First-principles data

According to DFT-r2SCAN, Ca2AgAu3Ge4 (P-4m2) has a bare intraband plasma frequency ħω_p of 5.11 eV, a minimum unscreened ħω_p over polarizations of 4.88 eV, a lowest volume plasmon energy Ep of 13.35 eV, a −Re(ε)/Im(ε) at a wavelength of 633 nm of 0.64, a total solar absorptance of an opaque surface of 36 % and a T_lum (film thickness 10 nm) of 45 %. At the r²SCAN+rVV10 level, Ce2Sb (I4/mmm) shows a bare intraband plasma frequency ħω_p of 2.45 eV, a minimum unscreened ħω_p over polarizations of 1.17 eV, a lowest volume plasmon energy Ep of 13.09 eV, a total solar absorptance of an opaque surface of 51 %, a T_lum (film thickness 10 nm) of 35 % and a spectral extent of optical hyperbolicity of 0.00 eV.